DFT results

When an adatom of Pd on free-standing monolayer GaS is calculated with HSE06, the thermodynamically stable charge state with the Fermi level at mid-gap is 0.00 e, the highest stable charge state is 1 e and the smallest stable q (signed) is -1 e.
We ran r²SCAN+rVV10 on cesium ad-atom on a free-standing single sheet of hexagonal BN (remark: a further charge may be stable) and found that its thermodynamically stable charge state with the Fermi level at mid-gap is 1 e.
When an adatom of N on free-standing monolayer 1T-ZrS2 is calculated with dielectric-dependent range-separated hybrid r²SCAN (remark: a further charge may be stable), the thermodynamically stable charge state with the Fermi level at mid-gap is 0.00 e, the highest stable charge state is 1 e and the smallest stable q (signed) is -1 e.